First-principles data

Within PBEsol, tetragonal scheelite bismuth vanadate (under biaxial strain of +2% in the (001) plane) is found to have a lowest zone-center optical phonon frequency (negative if imaginary) of 56.40 cm-1, an average ε∞ of 7.204, a direction-averaged n(0) of 2.684 and a linear birefringence (e-ray index minus o-ray index) of -0.203. In experiments on unstrained BiVO4 (phase not stated), the refractive index is 2.45 (at 670 nm, mean index).
monoclinic Hg4STe3 (C2/m) was studied in MACE-MPA-0 (machine-learned potential), where its lowest zone-center optical phonon frequency (negative if imaginary) equals -63.80 cm-1.
Within HISS+SOC, ReO3-type tungsten trioxide is found to have a lowest zone-center optical phonon frequency (negative if imaginary) of -294.5 cm-1.
Within r2SCAN, half-Heusler ZrIrSb is found to have a lowest zone-center optical phonon frequency (negative if imaginary) of 170.0 cm-1.
Within PBEsol, tetragonal CdIn2SiN4 (I-42m) (at 5 GPa) is found to have a lowest zone-center optical phonon frequency (negative if imaginary) of 116.4 cm-1.
tetragonal TiZrCrRu (P4mm) was studied in MACE-MPA-0 (machine-learned potential), where its lowest zone-center optical phonon frequency (negative if imaginary) equals 92.23 cm-1.
Within HSE06, trigonal Ti3TaIn2 (P-3m1) is found to have a lowest zone-center optical phonon frequency (negative if imaginary) of 89.04 cm-1.
Within LDA, tetragonal TaIr2Ni (P4/mmm) is found to have a lowest zone-center optical phonon frequency (negative if imaginary) of 117.8 cm-1.
tetragonal RbGaTe2 (I4/mcm) was studied in PET-OMAD-S (machine-learned potential), where its lowest zone-center optical phonon frequency (negative if imaginary) equals 45.91 cm-1.
Within PBEsol, Ag3BiS2Te2 (C2) is found to have a lowest zone-center optical phonon frequency (negative if imaginary) of 30.32 cm-1.
Within r²SCAN+D3(BJ), W3MoS4O4 (Pm) is found to have a lowest zone-center optical phonon frequency (negative if imaginary) of 19.07 cm-1.
Within PBEsol, cubic Ca2PdAu (Fm-3m) is found to have a lowest zone-center optical phonon frequency (negative if imaginary) of 56.38 cm-1.
tetragonal MnRuAl (P4/nmm) was studied in HSE06, where its lowest zone-center optical phonon frequency (negative if imaginary) equals 85.21 cm-1.
Within LDA, tetragonal lead diselenide (PbSe2) (I4/mcm) is found to have a lowest zone-center optical phonon frequency (negative if imaginary) of -50.16 cm-1.
rhombohedral CdCu4S4Se (R3m) was studied in PET-MAD-S 1.6 (machine-learned potential), where its lowest zone-center optical phonon frequency (negative if imaginary) equals 30.00 cm-1.
orthorhombic KTlInTaSe4 (I222) was studied in r2SCAN, where its lowest zone-center optical phonon frequency (negative if imaginary) equals 24.66 cm-1, its average ε∞ equals 6.364 and its direction-averaged n(0) equals 2.523.